{"compound": "Al2SrTe4", "space_group": "I422, no. 97", "method": "DFT-HSE06", "calculated least direct gap [eV]": 2.33}
{"compound": "RbPdTlP2", "space_group": "Cmcm", "method": "DFT-r2SCAN", "calculated least direct gap [eV]": 0.83, "calculated band gap with spin-orbit coupling [eV]": 0.65}
{"compound": "Zn2NF", "space_group": "P41212", "method": "DFT-HSE06", "calculated least direct gap [eV]": 2.70}
{"compound": "digold trioxide (Au2O3)", "space_group": "Fdd2, no. 43", "method": "DFT-HSE06", "calculated least direct gap [eV]": 2.81}